Calculated properties

## RuRh8 (space group I4/mmm)
r2SCAN meta-GGA results
ε2 at 3 eV excluding the intraband (Drude) term: 18
ε2 at 5 eV excluding the intraband (Drude) term: 4.0

## Y6Pt13Al4 (space group Im-3m)
r2SCAN meta-GGA results
ε2 at 3 eV excluding the intraband (Drude) term: 16
ε2 at 5 eV excluding the intraband (Drude) term: 6.1

## Sr2MgAu3Ga4 (space group P-4m2)
r2SCAN meta-GGA results
ε2 at 3 eV excluding the intraband (Drude) term: 7.3
ε2 at 5 eV excluding the intraband (Drude) term: 5.5

## Sc4ZrPd (space group P4/mmm)
r2SCAN meta-GGA results
ε2 at 0.5 eV excluding the intraband (Drude) term: 67
ε2 at 0.75 eV excluding the intraband (Drude) term: 65
ε2 at 1 eV excluding the intraband (Drude) term: 33
ε2 at 1.25 eV excluding the intraband (Drude) term: 26
ε2 at 1.5 eV excluding the intraband (Drude) term: 19
ε2 at 2 eV excluding the intraband (Drude) term: 14

## Ta3Ru (space group P4/mmm)
r2SCAN meta-GGA results
ε2 at 0.5 eV excluding the intraband (Drude) term: 69
ε2 at 0.75 eV excluding the intraband (Drude) term: 56
ε2 at 1 eV excluding the intraband (Drude) term: 47
ε2 at 1.25 eV excluding the intraband (Drude) term: 37
ε2 at 1.5 eV excluding the intraband (Drude) term: 32
ε2 at 2 eV excluding the intraband (Drude) term: 22

## ErH3 (space group Fm-3m)
r2SCAN meta-GGA results
ε2 at 3 eV excluding the intraband (Drude) term: 11
ε2 at 5 eV excluding the intraband (Drude) term: 6.1

## L12 Mn3Sb (space group Pm-3m)
r2SCAN meta-GGA results
ε2 at 3 eV excluding the intraband (Drude) term: 13
ε2 at 5 eV excluding the intraband (Drude) term: 10

## Ta2NbAlB8 (space group P6/mmm)
r2SCAN meta-GGA results
ε2 at 3 eV excluding the intraband (Drude) term: 14
ε2 at 5 eV excluding the intraband (Drude) term: 9.9

## Ag6CdTe4 (space group I-42m)
r²SCAN+rVV10 results
ε2 at 0.5 eV excluding the intraband (Drude) term: 3.9
ε2 at 0.75 eV excluding the intraband (Drude) term: 3.0
ε2 at 1 eV excluding the intraband (Drude) term: 2.8
ε2 at 1.25 eV excluding the intraband (Drude) term: 3.5
ε2 at 1.5 eV excluding the intraband (Drude) term: 5.4
ε2 at 2 eV excluding the intraband (Drude) term: 10

## ordered Hf1.5Ti0.5N (space group Amm2)
r2SCAN meta-GGA results
ε2 at 3 eV excluding the intraband (Drude) term: 13
ε2 at 5 eV excluding the intraband (Drude) term: 6.8

## VNi6Pd (space group P4/mmm)
r2SCAN meta-GGA results
ε2 at 3 eV excluding the intraband (Drude) term: 13
ε2 at 5 eV excluding the intraband (Drude) term: 5.5

## MgNi2Ga (space group Fm-3m)
r2SCAN meta-GGA results
ε2 at 3 eV excluding the intraband (Drude) term: 8.3
ε2 at 5 eV excluding the intraband (Drude) term: 6.8

## BaAu4Al (space group C2/m)
r2SCAN meta-GGA results
ε2 at 3 eV excluding the intraband (Drude) term: 8.4
ε2 at 5 eV excluding the intraband (Drude) term: 4.8

## Ti4N (space group Pm-3m)
r2SCAN meta-GGA results
ε2 at 0.5 eV excluding the intraband (Drude) term: 80
ε2 at 0.75 eV excluding the intraband (Drude) term: 41
ε2 at 1 eV excluding the intraband (Drude) term: 32
ε2 at 1.25 eV excluding the intraband (Drude) term: 29
ε2 at 1.5 eV excluding the intraband (Drude) term: 21
ε2 at 2 eV excluding the intraband (Drude) term: 19

## Ba2Mg6ZnGa (space group R-3m)
r2SCAN meta-GGA results
ε2 at 3 eV excluding the intraband (Drude) term: 8.7
ε2 at 5 eV excluding the intraband (Drude) term: 2.3

## La6TeBr8 (space group R-3)
r²SCAN+rVV10 results
ε2 at 3 eV excluding the intraband (Drude) term: 2.3
ε2 at 5 eV excluding the intraband (Drude) term: 1.9